Computed values

Calculations on PdSnS3 [C2/m] with HSE06 + SOC yield an intrinsic conductivity normalised by the scattering time τ along the axis of highest σ at 900 K of 4.1e-05 ×10¹⁸ per Ω m s, an intrinsic conductivity per relaxation time σ/τ at 900 K along the second most conductive axis of 3.4e-05 ×10¹⁸ per Ω m s and an undoped σ/τ along the least conducting axis at 900 K of 1.5e-05 ×10¹⁸ per Ω m s.

Calculations on BaSrAg2P2 [P-3m1] with r2SCAN + SOC (remark: The undoped crystal's own electrons and holes change the coefficient by 10 μV/K or more up to 10¹⁹ per cm³ at 600 K and up to 10¹⁹ at 900 K, and the second set's often at heavier doping and lower temperature too. Those values hang on the gap, and on giving electrons and holes the same relaxation time. r2SCAN usually makes a gap too narrow. HSE06 gives these bands a gap of 0.72 eV) yield an undoped electrical conductivity over relaxation time along the a axis at 300 K of 0.0033 ×10¹⁸ per Ω m s, an undoped electrical conductivity over relaxation time along the a axis at 600 K of 0.38 ×10¹⁸ per Ω m s, an undoped electrical conductivity over relaxation time along the a axis at 900 K of 2.2 ×10¹⁸ per Ω m s, a c-axis electrical conductivity per relaxation time σ/τ of the undoped material at 300 K of 0.00048 ×10¹⁸ per Ω m s, a c-axis electrical conductivity per relaxation time σ/τ of the undoped material at 600 K of 0.053 ×10¹⁸ per Ω m s and a c-axis electrical conductivity per relaxation time σ/τ of the undoped material at 900 K of 0.29 ×10¹⁸ per Ω m s.

With r2SCAN + SOC, we obtain for Ca4SnS5 [I4] an undoped electrical conductivity over relaxation time along the a axis at 900 K of 0.00027 ×10¹⁸ per Ω m s and a c-axis electrical conductivity per relaxation time σ/τ of the undoped material at 900 K of 0.0016 ×10¹⁸ per Ω m s.

With r2SCAN + SOC, we obtain for tellurobismuthite (Bi2Te3) (remark: The undoped crystal's own electrons and holes change the coefficient by 10 μV/K or more up to 10¹⁹ per cm³ at 300 K, up to 10²⁰ at 600 K and up to 10²⁰ at 900 K, and the second set's often at heavier doping and lower temperature too. Those values hang on the gap, and on giving electrons and holes the same relaxation time. r2SCAN usually makes a gap too narrow. HSE06 gives these bands a gap of 0.10 eV) an undoped electrical conductivity over relaxation time along the a axis at 300 K of 0.91 ×10¹⁸ per Ω m s, an undoped electrical conductivity over relaxation time along the a axis at 600 K of 4.9 ×10¹⁸ per Ω m s, an undoped electrical conductivity over relaxation time along the a axis at 900 K of 10 ×10¹⁸ per Ω m s, a c-axis electrical conductivity per relaxation time σ/τ of the undoped material at 300 K of 0.23 ×10¹⁸ per Ω m s, a c-axis electrical conductivity per relaxation time σ/τ of the undoped material at 600 K of 1.2 ×10¹⁸ per Ω m s and a c-axis electrical conductivity per relaxation time σ/τ of the undoped material at 900 K of 2.6 ×10¹⁸ per Ω m s.

Calculations on SrRh2Ga2 [Fddd] with r2SCAN + SOC (remark: The undoped crystal's own electrons and holes change the coefficient by 10 μV/K or more up to 10¹⁹ per cm³ at 300 K, up to 10²⁰ at 600 K and up to 10²¹ at 900 K, and the second set's often at heavier doping and lower temperature too. Those values, of which some even have their sign reversed, hang on the gap, and on giving electrons and holes the same relaxation time. HSE06 gives these bands a gap of 0.05 eV) yield a ratio of electrical conductivity to relaxation time at 300 K without doping of 2.5 ×10¹⁸ per Ω m s, a ratio of electrical conductivity to relaxation time at 600 K without doping of 11 ×10¹⁸ per Ω m s and a ratio of electrical conductivity to relaxation time at 900 K without doping of 28 ×10¹⁸ per Ω m s.

With HSE06 + SOC, we obtain for monoclinic CuMgInTe3 [Cm, monoclinic] a ratio of electrical conductivity to relaxation time at 600 K without doping of 1.7e-05 ×10¹⁸ per Ω m s and a ratio of electrical conductivity to relaxation time at 900 K without doping of 0.0020 ×10¹⁸ per Ω m s.

With r2SCAN + SOC, we obtain for orthorhombic ZrPtGe [Pnma, orthorhombic] (remark: The undoped crystal's own electrons and holes change the coefficient by 10 μV/K or more up to 10²⁰ per cm³ at 300 K, up to 10²¹ at 600 K and up to 10²¹ at 900 K, and the second set's often at heavier doping and lower temperature too. Those values, of which some even have their sign reversed, hang on the overlap, and on giving electrons and holes the same relaxation time. HSE06 gives these bands no gap) an undoped electrical conductivity over relaxation time along the a axis at 300 K of 13 ×10¹⁸ per Ω m s, an undoped electrical conductivity over relaxation time along the a axis at 600 K of 15 ×10¹⁸ per Ω m s, an undoped electrical conductivity over relaxation time along the a axis at 900 K of 19 ×10¹⁸ per Ω m s, a relaxation-time-normalized electrical conductivity of the undoped crystal parallel to the b axis at 300 K of 20 ×10¹⁸ per Ω m s, a relaxation-time-normalized electrical conductivity of the undoped crystal parallel to the b axis at 600 K of 27 ×10¹⁸ per Ω m s and a relaxation-time-normalized electrical conductivity of the undoped crystal parallel to the b axis at 900 K of 35 ×10¹⁸ per Ω m s.

Calculations on TaB [Cmcm] with HSE06 + SOC yield an undoped electrical conductivity over relaxation time along the a axis at 300 K of 320 ×10¹⁸ per Ω m s, an undoped electrical conductivity over relaxation time along the a axis at 600 K of 320 ×10¹⁸ per Ω m s, an undoped electrical conductivity over relaxation time along the a axis at 900 K of 320 ×10¹⁸ per Ω m s, a relaxation-time-normalized electrical conductivity of the undoped crystal parallel to the b axis at 300 K of 480 ×10¹⁸ per Ω m s, a relaxation-time-normalized electrical conductivity of the undoped crystal parallel to the b axis at 600 K of 480 ×10¹⁸ per Ω m s and a relaxation-time-normalized electrical conductivity of the undoped crystal parallel to the b axis at 900 K of 480 ×10¹⁸ per Ω m s.